Simulation summary

| compound | space group | case | functional | migration barrier [eV] |
|---|---|---|---|---|
| zinc-blende GaAs | F4̄3m | germanium diffusing interstitially, path: the lowest for long-range travel, charge 0 | DFT-PBEsol | 0.52 |